Calculated properties

GaBP2 (P3m1) by DFT-PBEsol → volume 15.6 Å³/atom